DFT results

bare NiAl(110) substrate compared with an amorphous Si$_3$N$_4$ substrate exposing 4.3 NH$_2$ and 4.3 NH sites per nm², initial uptake of MoF6 with no inhibitor, precursor supplied at 10 Pa by transition-state theory on rev-vdW-DF2//r2SCAN+rVV10 (no better than guessing on published processes) (remark: this method missed its lab check on sticking probabilities; first steps on ideal surfaces, not a film's selectivity; one patch of a glass that a learned potential made; the slab has a lower form; this approach missed its lab check on selectivity; uptake on NiAl(110) may be too high) => log₁₀ of the uptake-rate ratio of NiAl(110) to Si$_3$N$_4$ at 250 °C 2.2, log₁₀ of the uptake-rate ratio of NiAl(110) to Si$_3$N$_4$ at 400 °C 2.9, log₁₀ of the uptake-rate ratio of NiAl(110) to Si$_3$N$_4$ at 550 °C 3.3